Simulation summary

r2SCAN, under hydrostatic pressure run on CuBe3AlO5 (R3m) finished: B (hydrostatic compression) = 208 GPa